DFT results

r2SCAN molecular dynamics run on 9.7 nm⁻² geminal-silanol α-quartz SiO2(0001) modified by Cl replacement of OH at 9.7 nm⁻², recoil ejection of SiCl3 from the surface, individual trajectory after a 15.58 eV surface-normal kick toward the vacuum on SiCl3 as a whole, linked to the slab by 1 Si–O bond, its Si located 1.94 Å below the uppermost atom, 1.44 nm² cell at 0 K finished: magnetic moment summed over the atomic spheres of the SiCl3 at 218.84 fs = 0.54 μB, magnetic moment summed over the atomic spheres of the SiCl3 at 269.05 fs = 0.52 μB, magnetic moment summed over the atomic spheres of the SiCl3 at 317.05 fs = 0.44 μB, magnetic moment summed over the atomic spheres of the SiCl3 at 364.71 fs = 0.40 μB, magnetic moment summed over the atomic spheres of the SiCl3 at 409.71 fs = 0.53 μB